{"compound": "SrBaLiO6At", "space_group": "F-43m", "method": "r²SCAN", "formation energy [eV per atom]": -1.96}
{"compound": "Co4CrHf5", "space_group": "P4/mmm", "method": "r²SCAN", "formation energy [eV per atom]": -0.30}
{"compound": "VGe2", "space_group": "Fddd", "method": "rMS-RPBEl", "remark": "doubtful: it includes the strain energy of another functional's geometry", "formation energy [eV per atom]": -0.21}
{"compound": "Al4Se4BrClI2", "space_group": "P1", "method": "PBEsol+D3(BJ)", "remark": "doubtful: it includes the strain energy of another functional's geometry", "formation energy [eV per atom]": -1.04}
{"compound": "CuY2O4", "space_group": "I4/mmm", "method": "MACE-MPA-0 (machine-learned potential)", "formation energy [eV per atom]": -2.81}
{"compound": "In4GaP4Sb", "space_group": "Imm2", "method": "r²SCAN", "formation energy [eV per atom]": -0.31}
{"compound": "In2Fe", "space_group": "Fddd", "method": "MACE-MPA-0 (machine-learned potential)", "remark": "not the ground state", "formation energy [eV per atom]": 0.34}
{"compound": "Pt2Co3Fe3", "space_group": "P4mm", "method": "SCAN+rVV10", "remark": "doubtful: it includes the strain energy of another functional's geometry", "formation energy [eV per atom]": -0.24}